{"formula": "Li3Ti4NiPt3In3Sn", "sg": "Cm, No. 8", "xc": "HSE06", "computed minimum direct band gap [eV]": 1.08}
{"formula": "AgP3Se6", "sg": "C2, No. 5", "xc": "HSE06", "computed minimum direct band gap [eV]": 1.82}
{"formula": "hexagonal InGaO3", "xc": "HSE06", "computed minimum direct band gap [eV]": 3.51, "lab value": "InGaO3 (β-Ga2O3 type, C2/m): band gap 3.3 eV (approximate)"}
{"formula": "Ir2GeSiP2", "sg": "Pm, No. 6", "xc": "HSE06", "computed minimum direct band gap [eV]": 1.12, "volumetric mass density [g/cm3]": 9.89, "formation energy with respect to competing phases [meV atom⁻¹]": 51}
{"formula": "Au4SiO8", "sg": "I41/a", "xc": "r2SCANh", "computed minimum direct band gap [eV]": 1.41, "volumetric mass density [g/cm3]": 8.35}
{"formula": "Ca2OBr2", "sg": "Pnma, No. 62", "xc": "HSE06", "computed minimum direct band gap [eV]": 5.26}
{"formula": "MgHg3Te4", "sg": "P-43m", "xc": "HSE06", "computed minimum direct band gap [eV]": 0.77}
{"formula": "wurtzite gallium(III) arsenide", "sg": "P6_3mc, No. 186", "xc": "HSE06", "computed minimum direct band gap [eV]": 1.33, "lab value": "GaAs (F-43m): band gap 1.43 eV (bulk)"}
{"formula": "Ge3SiO8", "sg": "P2_1/c, No. 14", "xc": "r2SCANh", "computed minimum direct band gap [eV]": 4.38, "volumetric mass density [g/cm3]": 5.87, "formation energy with respect to competing phases [meV atom⁻¹]": 48}
{"formula": "Rb6PdGe4Cl24", "sg": "C2/m, No. 12", "xc": "HSE06", "computed minimum direct band gap [eV]": 3.00, "computed band gap with SOC [eV]": 2.87}
{"formula": "double perovskite LiSm2IrO6", "xc": "HSE06", "remark": "4f levels left out", "computed minimum direct band gap [eV]": 1.52}
{"formula": "TlIn(PO4)(OH)", "sg": "Pna21", "xc": "HSE06", "computed minimum direct band gap [eV]": 4.83, "volumetric mass density [g/cm3]": 5.50, "formation energy with respect to competing phases [meV atom⁻¹]": -11}
{"formula": "Cu4Ge2HI4Br", "sg": "P3m1, No. 156", "xc": "HSE06+D3", "computed minimum direct band gap [eV]": 1.01, "computed band gap with SOC [eV]": 0.70, "volumetric mass density [g/cm3]": 5.59, "formation energy with respect to competing phases [meV atom⁻¹]": 48}
{"formula": "indium aluminum fluoride (InAlF4)", "sg": "Pnma, No. 62", "xc": "HSE06", "computed minimum direct band gap [eV]": 3.46}
{"formula": "maricite-type AgMgVO4", "xc": "HSE06", "computed minimum direct band gap [eV]": 4.00, "volumetric mass density [g/cm3]": 4.85, "formation energy with respect to competing phases [meV atom⁻¹]": 13}
{"formula": "Rb-Ga-Al-Sn compound Rb2GaAlSn4", "sg": "P2_1, No. 4", "xc": "HSE06", "computed minimum direct band gap [eV]": 1.10}
{"formula": "Cd2B2O5 (cadmium pyroborate)", "sg": "P-1, No. 2", "xc": "HSE06", "computed minimum direct band gap [eV]": 4.34, "volumetric mass density [g/cm3]": 5.10, "formation energy with respect to competing phases [meV atom⁻¹]": -3}
{"formula": "sodium zinc scandium oxide (NaZn2ScO4)", "sg": "R-3m, No. 166", "xc": "HSE06", "computed minimum direct band gap [eV]": 3.79}
{"formula": "Rb7Na3Er4(IO3)F21", "sg": "R3m", "xc": "HSE06", "remark": "4f levels left out", "computed minimum direct band gap [eV]": 6.57}
{"formula": "MgInAl2As3Se", "sg": "Pmm2", "xc": "HSE06", "computed minimum direct band gap [eV]": 1.80, "computed band gap with SOC [eV]": 1.71, "volumetric mass density [g/cm3]": 4.11, "formation energy with respect to competing phases [meV atom⁻¹]": 75}
{"formula": "K3V5O14", "sg": "P-1", "xc": "HSE06", "computed minimum direct band gap [eV]": 3.71}
{"formula": "Zn3Al5SiSb3Te4", "sg": "Pm", "xc": "HSE06", "computed minimum direct band gap [eV]": 1.75}
{"formula": "KNaPbCd3O6", "sg": "P3112", "xc": "r²SCAN", "computed minimum direct band gap [eV]": 0.86}
{"formula": "gadolinium aluminum niobium oxide (GdAlNb2O6)", "sg": "C2/m, No. 12", "xc": "HSE06", "computed minimum direct band gap [eV]": 2.51, "computed band gap with SOC [eV]": 2.28}